We ran r²SCAN+rVV10 on orthorhombic LiLaBiSb (space group Cmcm) and found that its energy of formation is -0.79 eV per atom.
We ran DFT (r2SCAN) on orthorhombic TlScO<sub>2</sub> (space group Pmmn) and found that its energy of formation is -2.62 eV per atom.
We ran DFT (PBEsol) on trigonal Rh<sub>2</sub>AlGe<sub>2</sub> (space group P-3m1) and found that its energy of formation is -0.58 eV per atom.
When rhombohedral CaGa<sub>2</sub>As<sub>2</sub> (space group R-3m) is calculated with DFT (r2SCAN), the energy of formation is -0.78 eV per atom.
We ran r²SCAN+rVV10 on NaBBr4 (space group I-42m) and found that its energy of formation is -0.95 eV per atom.
When rhombohedral KBiO<sub>2</sub> (space group R-3m) is calculated with r²SCAN+rVV10, the energy of formation is -1.43 eV per atom.
When tetragonal BaPd<sub>2</sub>Al<sub>2</sub> (space group P4/nmm) is calculated with DFT (PBEsol), the energy of formation is -0.67 eV per atom.
When monoclinic NaCrSnS<sub>4</sub> (space group Pm) is calculated with DFT (r2SCAN), the energy of formation is -0.95 eV per atom.
When cubic Ce<sub>3</sub>InN (space group Pm-3m) is calculated with DFT (r2SCAN), the energy of formation is -1.00 eV per atom.
We ran DFT (r2SCAN) on orthorhombic BaAuGe (space group Fmm2) and found that its energy of formation is -0.74 eV per atom.
When monoclinic AgNbO<sub>2</sub>F<sub>2</sub> (space group Pc) is calculated with optB86b-vdW, the energy of formation is -2.30 eV per atom.
When Y4Ir3 (space group I-43d) is calculated with DFT (PBE), the energy of formation is -0.71 eV per atom.
Experimentally, HgO (montroydite, Pnma) has a formation enthalpy of -21.7 kcal/mol (red form). When hexagonal HgO (space group P6<sub>3</sub>mc) is calculated with optB86b-vdW, the energy of formation is -0.25 eV per atom.
When hexagonal TiCoGe (space group P-62m) is calculated with DFT (r2SCAN), the energy of formation is -0.57 eV per atom.
When InBr (Cmcm) is measured, the formation enthalpy is -175.3 kJ/mol, or -0.9084 eV/atom (298 K). We ran HSE06+D3 on cubic InBr (space group P2<sub>1</sub>3) and found that its energy of formation is -0.62 eV per atom.
Experiment gives MgH2 (rutile type, P42/mnm) a formation enthalpy of -74.5 kJ/mol (298 K). We ran DFT (r2SCAN) on tetragonal MgH<sub>2</sub> (space group I4<sub>1</sub>/amd) and found that its energy of formation is -0.23 eV per atom.